Computed values

When an O atom (bonded to 1 In, 1 Ga and 1 Zn at 1.81 to 2.07 Å) in low-density a-InGaZnO$_4$ model with ρ = 5.24 g·cm⁻³ (defect-free, quenched sample 1) is calculated with r2SCAN (remark: such values missed their lab check; a learned potential made the glass), the ¹⁷O quadrupolar coupling constant C_Q is 4.75 MHz and the η$_Q$ is 0.42.